Calculated properties

Crystal & Space group & Theory & Shortest Rh nearest-neighbor distance [Å] \\
\hline
RhCu$_5$ & No. 12 & r2SCAN & 2.558 \\